Calculated properties

[BEEF-vdW on rescaled rev-vdW-DF2 geometries] one tantalum atom incorporated substitutionally on the titanium sublattice 1.0 Å beneath the C49-TiSi₂(021) surface terminated by silicon, axes a < c < b (remark: the same calculation in rev-vdW-DF2 missed its lab check on pure metals; the real surface would probably be partly covered by its own adatoms): ΔE_sub (Ta from Ta(s), Ti to Ti(s)) = 0.48 eV, energy of segregation from the corresponding site 4.5 Å deep to this site (negative if favorable) = -0.07 eV
[r2SCAN+rVV10] bare Ir(111), band of the in-plane vibration of H bonded to three Ir (the 2nd highest in wavenumber of 3 such; one mode per cell) at the reacting site after the step SiH3* → SiH2* + H* (earlier: SiH4 dissociates at its bond to H), 1.0 nm² cell (remark: such values missed their lab check in r2SCAN+rVV10; one H had left the Si atom beforehand, which the equation doesn't show; the product may have lower forms): band position (harmonic approximation) = 480 cm-1, harmonic wavenumber after deuteration (H → D) = 340 cm-1
[ωB97M-V//ωB97X-D3(BJ)] gaseous HfH2Cl, name: chlorodihydridohafnium (remark: spin-contaminated): H 1s contribution to the orbital occupied by the extra electron at the optimized anion geometry = 5 %
[r2SCAN+rVV10] monoclinic (P21/c) Hf0.5Zr0.5O2 with N on 3.12% of the anion sites and compensating vacancies on 1.56% of the O sites, clamped to the polar phase's (111) plane at +2% biaxial strain, in its own lowest orientation, one quasi-random Hf16Zr16O61N2 cell: ⟨Z*⟩ of Hf = 5.14 e, ⟨Z*⟩ of Zr = 5.25 e, ⟨Z*⟩ of O = -2.62 e, ⟨Z*⟩ of N = -3.11 e
[r2SCAN meta-GGA] antipolar orthorhombic (Pbca) HfO₂ co-doped with 6.25 cat.% Al and 6.25 cat.% V, stress-free, one quasi-random Hf28Al2V2O64 cell (remark: not checked against measurements): calculated band gap (counting any defect levels) = 1.9 eV
[r2SCAN on HSE06 geometries] diamond cubic Si in Fd3̄m, No. 227, Pt_Si–Naᵢ center, charge 0, spin 1/2, about C1 symmetry, nucleus: Si with 3 Si at 2.28 to 2.50 Å, 1 Pt at 2.37 Å and 1 Na at 2.56 Å, 2.37 Å from the atom with the most spin (remark: the ground state is unsure; the isotropic part lacks core polarization): Si-29 contact hyperfine constant = -27.1 MHz, ²⁹Si dipolar hyperfine coupling T (A∥ = a_iso + 2T) = -4.78 MHz
[rev-vdW-DF2] Sb in place of one Si atom 0.7 Å below the Si/Ti-terminated TiSi(210) surface, axes b < c < a (remark: this method missed its lab check on pure metals): substitutional impurity formation energy (μ_Sb set by gaseous SbH₃ minus 3/2 H₂, μ_Si by bulk solid Si) = -0.90 eV, energy of segregation from the corresponding site 5.0 Å deep to this site (negative if favorable) = -1.27 eV
[optB88-vdW//rev-vdW-DF2] SiCl₃OCH₃* scission to SiCl₂OCH₃* + Cl* on Si-terminated ZrSi₂ (021) (axis convention c < a < b) (remark: not checked against measurements; an adsorbed state has a lower form, perhaps behind a barrier): ΔE_rxn (species adsorbed separately) = -1.79 eV
[r2SCAN on r2SCAN+rVV10 geometries] (2×1)-reconstructed Ge(100) surface with one Ge–SH and one Ge–H per dimer, all Ge–SH on the same side of the row, surface S atom (bonded to H and Ge, and to Hf of the adsorbate; level with the adsorbate-free surface's top heavy atom) beside the adsorbed product of the step S-H* + HfCl4 → S-HfCl3* + HCl, coverage 0.78 per nm² (remark: the product may have lower forms): Bader effective charge of sulfur in the ground state = -0.39 e, QTAIM charge of S in the presence of the core hole, including the hole's charge = -0.32 e
[ωB97M-V/SMD//B3LYP-D4] fourth transition state in the aqueous cleavage of the Si-O bond of SiF₃-OSi(OH)₃ (a cluster model of SiO₂) by H₃PO₄, 4 further explicit waters, etchant at 1 mol/L, associative path; at this point: H transfer: WBI(Si–O_leaving) = 0.34, intrinsic atomic orbital (IAO) charge on the Si center = 1.96 e, q_IAO(leaving O) = -0.84 e
[PBEsol on HSE06 geometries] monoclinic ZrO₂, N_O–Ta_Zr center, charge +1, spin 1/2, on the O site with 3 Zr at a mean 2.09 Å, about C1 symmetry, nucleus: O with 3 Zr at 2.06 to 2.15 Å, 2.82 Å from the atom with the most spin (remark: this charge is never the stable one): ¹⁷O A_iso = -4.16 MHz, uniaxial hyperfine constant b of the oxygen-17 nucleus (A∥ = a + 2b) = -5.38 MHz, e²qQ/h for ¹⁷O = 0.70 MHz, N↑ − N↓ in the atom's Voronoi cell = 0.034 electrons
[r2SCAN with semicore states] non-crystalline In–Ga–Zn oxide with [In]:[Ga]:[Zn] = 1:3:6, O atom (bonded to 1 In, 1 Ga and 2 Zn at 1.94 to 2.20 Å), defect-free, quenched sample 8 (remark: such values missed their lab check; a learned potential made the glass): ¹⁷O quadrupolar coupling constant C_Q = 1.98 MHz